First-principles data

Calculations on MgCdSn2P4 [I-4] with PBEsol yield a bulk modulus of 63 GPa.

With PET-MAD-S 1.6 (machine-learned potential), we obtain for CsAgPo [P4/nmm] a bulk modulus of 19 GPa.

Calculations on La1 Rh1 Si1 [P4/nmm] with PBEsol yield a bulk modulus of 64 GPa.

With PBEsol, we obtain for Ba1 Cl1 O2 Y1 [P4mm] a bulk modulus of 49 GPa.

Calculations on Al1 C1 Ga1 N1 Y6 [F4̄3m] with MACE-MPA-0 (machine-learned potential) yield a bulk modulus of 87 GPa.

With PBEsol, we obtain for LiNbIrGa [F-43m] a bulk modulus of 186 GPa.

With HSE06, we obtain for Br2 Cl4 Cs2 Se1 [I4/mmm] a bulk modulus of 9 GPa.

With PBEsol, we obtain for N4 Ta1 Ti2 Zr1 [I4/mmm] a bulk modulus of 304 GPa.

With PBEsol, we obtain for Au1 Rh3 [Pm3̄m] a bulk modulus of 256 GPa.

With PET-OMAD-S (machine-learned potential), we obtain for H2 Hf1 Te1 [R3m] a bulk modulus of 91 GPa.

Calculations on ZnAlSbS [R3m] with PBEsol yield a bulk modulus of 57 GPa.

Calculations on In2 S2 Te1 [I4₁md] with PBEsol yield a bulk modulus of 17 GPa.

Calculations on ordered Na₀.₅Li₁.₅ZnGeSe₄ [P1] with r2SCAN yield a bulk modulus of 36 GPa.

Calculations on H4 P3 Ra4 Sb1 [R3m] with PBEsol yield a bulk modulus of 30 GPa.

Calculations on Ag1 Sc1 Se2 [C2/m] with PBEsol yield a bulk modulus of 53 GPa.

With PBEsol, we obtain for La1 Sb2 Sc2 Y1 [Imma] a bulk modulus of 72 GPa.

With SevenNet-0 (machine-learned potential), we obtain for Na5Ga2 [R-3m] a bulk modulus of 15 GPa.

Calculations on Ta6RuCo [Pm-3] with PBEsol yield a bulk modulus of 237 GPa.

With PBEsol, we obtain for Cu3 Ti2 [C2/m] a bulk modulus of 146 GPa.

Calculations on Ir3NiSi2 [P-4m2] with PBEsol yield a bulk modulus of 251 GPa.

Calculations on As3 B1 Ga1 In1 [Cm] with PBEsol yield a bulk modulus of 77 GPa.

With MACE-MPA-0 (machine-learned potential), we obtain for Hf3 In1 N1 [Pm3̄m] a bulk modulus of 155 GPa.

With PBEsol, we obtain for Ga1 La1 Zn1 [P4/nmm] a bulk modulus of 54 GPa.

With PET-OMat-S (machine-learned potential), we obtain for Ta2RhSi2 [P4/mbm] (remark: doubtful: it relaxed to a cell whose proportions differ from the given one's by over 8%) a bulk modulus of 194 GPa.